Computed values

Task: estimate the DFT (r2SCAN) result for rhombohedral LaMg2Zn2Sn2 (space group R-3m) (remark: metallic, and in good metals electrons carry most of the heat).
Answer: Pugh ratio (K/G) 1.89, longitudinal acoustic velocity 4.07 km/s, transverse elastic wave velocity v_t 2.27 km/s, mean sound velocity v_m 2.53 km/s, Debye temperature (Θ_D) 265 K and minimum lattice contribution to the thermal conductivity 0.59 W/m·K